{"compound": "orthorhombic FeCo2Ni", "space_group": "Cmmm", "method": "DFT (r2SCAN)", "density of states within about 0.4 eV of the Fermi energy [states/eV per atom]": 0.824, "spin polarisation in the vicinity of the Fermi level [%]": -69.33, "maximum atom-resolved spin moment [Bohr magnetons]": 2.871}
{"compound": "antifluorite Rb2Se", "space_group": "Fm-3m", "system": "(111) surface, 4.6 Å film", "method": "DFT (PBEsol)", "E_surf [J m⁻²]": 0.15}
{"compound": "E-phase TiNiSi", "method": "DFT (LDA)", "density of states within about 0.4 eV of the Fermi energy [states/eV per atom]": 0.535}
{"compound": "TiNbO4", "space_group": "F222", "method": "DFT (PBEsol)", "net magnetization [μ_B/atom]": 0.09}
{"compound": "monoclinic ZrPtS2Se2", "space_group": "Pm", "method": "MACE-MPA-0+D3(BJ) (machine-learned potential)", "Voigt–Reuss–Hill shear modulus [GPa]": 21.31, "E_VRH [GPa]": 55.82, "Poisson's ratio (Hill)": 0.310}
{"compound": "hexagonal Sr3CrN3(0001) surface", "space_group": "P6_3/m", "system": "10.4 Å film", "method": "DFT (PBEsol)", "E_vac − E_VBM [eV]": 2.50}
{"compound": "PtNi3Al4", "space_group": "C2/m", "method": "DFT (PBEsol)", "density of states within about 0.4 eV of the Fermi energy [states/eV per atom]": 0.390}
{"compound": "monoclinic ZrSnS2Se2", "space_group": "Pm", "method": "PBE+D3(BJ)", "formation energy from the elements [eV atom⁻¹]": -0.91}
{"compound": "rhombohedral Hf2CO", "space_group": "R-3m", "system": "N incorporated on the O sublattice, 25% N", "method": "rev-vdW-DF2", "density of states within about 0.4 eV of the Fermi energy [states/eV per atom]": 0.272}
{"compound": "tetragonal WRuO4", "space_group": "P-42_1m", "system": "P incorporated on the O sublattice (next to 2 Ru and 1 W), 1 in 16", "method": "optB86b-vdW", "remark": "doubtful: it includes the strain energy of another functional's geometry", "substitution energy E_sub [eV]": 4.11}
{"compound": "monoclinic ZrTi5N6(010) surface", "space_group": "C2/m", "system": "13.7 Å film", "method": "r²SCAN+rVV10", "theoretical band gap [eV]": 0.00}
{"compound": "Cd5SSe2Te2", "space_group": "R3m", "system": "(11-20) surface, 8.9 Å film", "method": "DFT (PBE)", "average distance from each atom to its closest neighbor [Å]": 2.656, "slab thickness between the outermost nuclei [Å]": 7.700, "shortest interatomic distance [Å]": 2.504}